Calculated properties

With RPBE, we obtain for SrLa₃As₃S (space group P6̄m2) (remark: doubtful: it includes the strain energy of another functional's geometry) a formation energy of -1.43 eV/atom.